The (001) surface of Nb₆O (C2/m) (terminated by half a layer of O, with 2 Nb beneath) was studied in DFT-r2SCAN, where its tensile surface stress τ averaged over in-plane directions equals 2.7 N/m.
The (001) surface of Ba3Y2O6 (I4/mmm) (ending in O over Ba) was studied in DFT-r2SCAN, where its tensile surface stress τ averaged over in-plane directions equals 1.3 N/m.
Within r2SCAN+rVV10, the (100) surface of Cs₂PdI₂Br₄ (I4/mmm) (terminated by 2 Br, with Cs₂PdI₂ beneath) is found to have a tensile surface stress τ averaged over in-plane directions of 0.1 N/m.
The (101̄1) surface of NiPt₂Ag (R3̄m) (terminated by half a layer of Ni, with Pt beneath) was studied in DFT-r2SCAN, where its tensile surface stress τ averaged over in-plane directions equals 1.9 N/m.
The (010) surface of B19′ ZrCu (ZrCu-terminated, with ZrCu beneath) was studied in DFT-r2SCAN, where its tensile surface stress τ averaged over in-plane directions equals 1.4 N/m.
The (101) surface of Ca₆MgAl (I4/mmm) (terminated by half a layer of Mg, with Ca beneath) was studied in DFT-r2SCAN, where its tensile surface stress τ averaged over in-plane directions equals 0.7 N/m.
The (110) surface of L21 Cu₂TiIn (Cu₂TiIn-terminated, with Cu₂TiIn beneath) was studied in DFT-r2SCAN, where its tensile surface stress τ averaged over in-plane directions equals 2.8 N/m.
The (101) surface of Ca₅Zn₂In (I4/mcm) (terminated by half a layer of Ca, with Ca and Zn beneath) was studied in DFT-r2SCAN, where its tensile surface stress τ averaged over in-plane directions equals 0.4 N/m.
Within r2SCAN+rVV10, the (111) surface of Sr2SnGeTe4 (P2/m) (ending in Sr2SnGeTe4 over Sr2SnGeTe4) is found to have a tensile surface stress τ averaged over in-plane directions of 0.0 N/m.
The (102) surface of permingeatite (Cu₃SbSe₄) (Se-terminated, with Cu₃SbSe₂ beneath) was studied in DFT-r2SCAN, where its tensile surface stress τ averaged over in-plane directions equals 0.5 N/m.
The (0001) surface of Hf2(CN2)N2 (P-3m1) (ending in N over Hf) was studied in DFT-r2SCAN, where its tensile surface stress τ averaged over in-plane directions equals 8.9 N/m.
Within r2SCAN+rVV10, the (11-2) surface of Y6Bi2SbTe3 (C2/m) (ending in Y6Bi2SbTe3 over Y6Bi2SbTe3) is found to have a tensile surface stress τ averaged over in-plane directions of 1.3 N/m.
The (101̄0) surface of YAlCO (P6₃mc) (terminated by half a layer of Al₂O₂, with YC beneath) was studied in DFT-r2SCAN, where its tensile surface stress τ averaged over in-plane directions equals 2.2 N/m.
The (101̄0) surface of BaTaS₃ (P6₃/mmc) (BaS-terminated, with 2 S beneath) was studied in DFT-r2SCAN, where its tensile surface stress τ averaged over in-plane directions equals -0.1 N/m.
The (10-10) surface of SrPtAs (P63/mmc) (ending in As (out of PtAs) over Pt (out of PtAs) and 2 Sr) was studied in DFT-r2SCAN, where its tensile surface stress τ averaged over in-plane directions equals 0.1 N/m.
The (010) surface of LaRu2RhB2 (Cmmm) (ending in half a plane of LaRh over B) was studied in DFT-r2SCAN, where its tensile surface stress τ averaged over in-plane directions equals 1.6 N/m.
Within DFT-r2SCAN, the (100) surface of monoclinic wolframite-type CuWO₄ (P2/c) (terminated by half a layer of Cu, with O beneath) is found to have a tensile surface stress τ averaged over in-plane directions of -2.0 N/m.
Within DFT-r2SCAN, the (131) surface of Mn₅B₆ (Cmmm) (B-terminated, with Mn₂B₂ beneath) is found to have a tensile surface stress τ averaged over in-plane directions of 4.2 N/m.
Within DFT-r2SCAN, the (100) surface of pyroxene-type BiGaO₃ (terminated by half a layer of O, with O and BiGa beneath) is found to have a tensile surface stress τ averaged over in-plane directions of 0.2 N/m.
The (100) surface of HfTiN (Cmmm) (ending in Ti over Hf2N2) was studied in DFT-r2SCAN, where its tensile surface stress τ averaged over in-plane directions equals 1.2 N/m.
Within DFT-r2SCAN, the (100) surface of NdAuAl (Pnma) (Nd-terminated, with Al beneath) is found to have a tensile surface stress τ averaged over in-plane directions of 0.6 N/m.
Within DFT-r2SCAN, the (010) surface of Sc2Rh2Ga3 (C2/m) (ending in Sc2Rh2Ga3 over Sc2Rh2Ga3) is found to have a tensile surface stress τ averaged over in-plane directions of 2.2 N/m.
The (011) surface of Li₃AuS₂ (Ibam) (terminated by half a layer of Li, with S beneath) was studied in DFT-r2SCAN, where its tensile surface stress τ averaged over in-plane directions equals 0.0 N/m.
The (010) surface of Ca₃Bi₂O₇ (Cmc2₁) (terminated by 4 O, with O beneath) was studied in DFT-r2SCAN, where its tensile surface stress τ averaged over in-plane directions equals 1.8 N/m.
The (101) surface of ScTi₂Ga₄ (I4/mmm) (terminated by 2 Ga, with Ti beneath) was studied in DFT-r2SCAN, where its tensile surface stress τ averaged over in-plane directions equals 1.5 N/m.
The (0001) surface of MnPdTeO₆ (P3̄1c) (terminated by half a layer of Mn, with 3 O beneath) was studied in r2SCAN+U, where its tensile surface stress τ averaged over in-plane directions equals -2.3 N/m.
The (110) surface of kesterite Ag₂ZnSiSe₄ (terminated by half a layer of AgZn, with Se beneath) was studied in DFT-r2SCAN, where its tensile surface stress τ averaged over in-plane directions equals 0.1 N/m.
Within DFT-r2SCAN, the (131) surface of Ge₃Se₂S (C2/m) (Ge₃Se₂S-terminated, with Ge₃Se₂S beneath) is found to have a tensile surface stress τ averaged over in-plane directions of -1.1 N/m.
Within DFT-r2SCAN, the (101) surface of Ca2Pt2Cd (Immm) (ending in half a plane of Cd over Ca) is found to have a tensile surface stress τ averaged over in-plane directions of 1.4 N/m.
Within r2SCAN+U, the (010) surface of Li2FeSiO4 (Pmn21) (ending in 2 Li over 2 O) is found to have a tensile surface stress τ averaged over in-plane directions of -0.2 N/m.
Within r2SCAN+rVV10, the (100) surface of PrSbTe (P4/nmm) (terminated by half a layer of PrSbTe, with PrSbTe beneath) is found to have a tensile surface stress τ averaged over in-plane directions of 0.8 N/m.
The (100) surface of gudmundite (FeSbS) (Sb-terminated, with Fe beneath) was studied in DFT-r2SCAN, where its tensile surface stress τ averaged over in-plane directions equals 1.5 N/m.